Formula, Space group, System, Theory, Remark, Result
zincblende Si0.5Ge0.5, -, "B incorporated on the Si sublattice paired with a vacant Si site, an ordered alloy, charge 0, spin 1/2, about Cs symmetry, nucleus: Si with 4 Ge at 2.40 to 2.41 Å, 6.11 Å from the atom with the most spin, mean of 2 alike", PBEsol on HSE06 geometries, -, Voronoi spin population of the atom 0.018 electrons
"a 3-atom Al cluster on bare WC(0001), ending in W", -, lowest flat-lying form, r²SCAN+rVV10, -, r_min(Al-Al) within the cluster 2.59 Å; nearest-neighbour distance to surface W 2.64 Å; net Bader charge of the cluster 1.34 e; total Hirshfeld spin moment of the cluster 0.4 Bohr magnetons; cluster–substrate binding energy excluding the relaxation of the detached cluster (positive = bound) 8.73 eV
C, Fd-3m, "B on C's site next to B on C's site, in its lowest form at each charge", hybrid DFT (HSE06), the pair may not be bound, "formation energy change ΔE_form at the VBM for defect charge -2 and a -1.5% hydrostatic change in cell volume 169 meV; formation energy change ΔE_form at the VBM for defect charge -2 and a +1.5% hydrostatic change in cell volume -169 meV; strain-induced change in formation energy of the defect in charge state -2 with the Fermi level at the valence band maximum, most favourable orientation, (001) biaxial strain of -2% 104 meV; strain-induced change in formation energy of the defect in charge state -2 with the Fermi level at the valence band maximum, most favourable orientation, (001) biaxial strain of +2% -905 meV; change in defect formation energy at -1% strain under uniaxial stress along [110] for charge state -2, most favorable orientation, Fermi level at the VBM -8 meV; change in defect formation energy at +1% strain under uniaxial stress along [110] for charge state -2, most favorable orientation, Fermi level at the VBM -225 meV"
oxygen interstitial close to the amorphous Al2O3/amorphous InGaZnO4 interface, -, "at a depth of 5.0 Å in amorphous Al2O3 from interface 2, bonded to 2 Al + 1 O for q = 0 and to 3 Al for q = -2", DFT (r2SCAN), one site in one model; the same calculation in HSE06 missed its lab check, 0/-2 CTL referenced to the VBM of amorphous InGaZnO4 1.23 eV
electron-impact dissociative attachment of ZnF(NH2) gas forming Zn(NH2) and F⁻, -, -, PBE0-D3(BJ)//ωB97X-D3(BJ), not checked against measurements, thermodynamic threshold energy at 0 K 2.01 eV
"F-substituted α-MoO3(010) (initially bare, 5.4 O replaced per nm², 2 F per replaced O)", -, surface area of 1.29 nm² per cell, r²SCAN+rVV10, "a rebuilt layer, which a real surface needn't reach; from a provisional projection; the slab may be too thin", "initial-state average ICOHP of the back bonds to O left unbroken, for surface Mo that gains 1 added F neighbors -5.71 eV; bond-averaged ICOHP for intact back bonds from surface Mo with 1 added F to neighboring O, after modification -5.84 eV"
amorphous SiO2 capped with amorphous HfO2, -, "O vacancy (charge +1; spin moment 1 μB; 5.5 Å into the amorphous HfO2 from the interface; nearest its centre are Hf at 2.1 Å, Hf at 2.2 Å and O at 2.2 Å) in a stack", PBEsol on HSE06 geometries, atoms' shifts narrowly missed their lab check; one small model of the interface, "defect-induced initial-state ΔE_B(O 1s) for one atom at a distance of 2.7 Å from the defect center 0.24 eV; defect-induced ΔE_B(O 1s) (initial state, one atom 2.9 Å from the defect center, lower of 2 distinct values there) 0.14 eV; initial-state contribution to the defect-induced O 1s binding-energy shift ΔE_B of an individual atom 2.9 Å from the defect center (algebraically higher of 2 distinct shifts at that distance) 0.34 eV; defect-induced initial-state ΔE_B(O 1s) for one atom at a distance of 3.0 Å from the defect center 0.11 eV; change in O 1s binding energy on introducing the defect (initial-state model, 2-atom average at 3.1 Å from the defect centre) 0.18 eV; defect-induced initial-state ΔE_B(O 1s) for one atom at a distance of 3.5 Å from the defect center 0.08 eV"
reaction SiHFClBr(g) + e⁻ → SiFClBr⁻(g) + H(g), -, -, ωB97M-V//ωB97X-D3(BJ), not checked against measurements, thermodynamic threshold energy at 0 K 0.97 eV
w-aluminum nitride, -, "Ru incorporated on the Al sublattice, spin magnetic moments of 0 and 1 μB in charge states +1 and 0, respectively", HSE06 + one-dimensional multiphonon theory, "from an extrapolated curve; other routes probably dominate; such values missed their lab check badly, and real capture can be far faster", "direct multiphonon electron capture cross-section at 300 K, charge state +1 8.3e-23 cm²; direct multiphonon electron capture cross-section at 150 K, charge state +1 4.6e-23 cm²; direct multiphonon electron capture cross-section at 450 K, charge state +1 3.6e-22 cm²; direct multiphonon rate coefficient for electron capture at T = 300 K into the defect with initial charge q = +1 1.8e-15 cm³/s; E_σ for electron capture near 300 K, initial charge state q = +1 0.06 eV"
intermediate in the aqueous cleavage of the Si-O bond of Si(OH)3-OZr(OH)3 (a cluster model of a silicate of Zr) by H3PO4, -, "3 further explicit waters, etchant at 1 mol/L, associative path; at this point: adduct", B3LYP-D4/C-PCM, -, d(Si–O) for the bond to the leaving group 1.821 Å
"aqueous Ge–H oxidation of germanium, modeled as a Ge(GeH3)3-H cluster, with H2O2 as the oxidant", -, "oxidation in a single elementary step, 1 molar etchant, 3 more waters included explicitly", ωB97M-V/C-PCM//B3LYP-D4, "this method missed its lab check; probably too high, as this functional overestimates saddles with a long O-O bond", activation free energy ΔG‡ with respect to the isolated reactants for Ge–H/O–O cleavage and Ge–O/H–O formation with 4 H transferred at 25 °C 164.3 kJ mol⁻¹
"aqueous conversion of [Cu(C3H4N2)2(H2O)4]²⁺ (octahedral, doublet, ligand bound by 2 ring N, protonated at ring N ×2) to [Cu(C3H4N2)2(H2O)3]²⁺ (square pyramidal, doublet, ligand bound by 2 ring N, protonated at ring N ×2)", -, "balanced by liquid water; ligand, in any protonation state: pyrazole", r²SCAN-D4/SMD//B3LYP-D4 with no outer waters, not checked against measurements, ΔG° at 25 °C 1.2 kJ mol⁻¹